According to DFT (PBEsol), Cs2SrTe2 in Ibam has a mean atomic volume of 51.8 Å3/atom. At the r2SCAN+rVV10 level, trigonal Hf2WS5Te in P3m1, #156 shows a mean atomic volume of 21.9 Å3/atom. According to DFT (LDA), rhombohedral Ag4Pt in R-3m, #166 has a mean atomic volume of 15.7 Å3/atom. According to DFT (PBEsol), Mo3Cu in Pm-3n has a mean atomic volume of 14.4 Å3/atom. According to r2SCAN+D3(BJ), triclinic C6H8F4Hg2N2 in P-1, #2 has a mean atomic volume of 9.8 Å3/atom. At the DFT (PBEsol) level, Cd2SnSe3S in Cm (Cm order with 50% unlike pairs) shows a mean atomic volume of 26.9 Å3/atom. According to EAM (force field), Fe2Pd3Pt3 in Fmmm has a mean atomic volume of 13.8 Å3/atom. According to DFT (r2SCAN), trigonal Ni2AgAl3 in P3m1, #156 has a mean atomic volume of 13.8 Å3/atom. According to hybrid DFT (HSE06), monoclinic BaGd2Te3 in C2/m, #12 has a mean atomic volume of 33.6 Å3/atom. According to DFT (PBEsol), monoclinic MgCd2Hg2Te5 in C2/m, #12 (8 GPa) has a mean atomic volume of 24.2 Å3/atom. According to rVV10, cubic Kr in Fm-3m, #225 has a mean atomic volume of 41.9 Å3/atom. According to vdW-DF3-opt1, monoclinic ZrWS4 in P2/m, #10 has a mean atomic volume of 19.2 Å3/atom. According to DFT (PBEsol), tetragonal Ba4PbO5 in I4, #79 has a mean atomic volume of 20.3 Å3/atom. At the PET-OMAD-S (machine-learned potential) level, rhombohedral Zr2Co3Ni in R-3m, #166 shows a mean atomic volume of 13.2 Å3/atom. According to DFT (PBEsol), orthorhombic TaVIr10 in Imm2, #44 has a mean atomic volume of 14.2 Å3/atom. At the DFT (PBEsol) level, trigonal HfVMo2N4 in P3m1, #156 shows a mean atomic volume of 9.9 Å3/atom.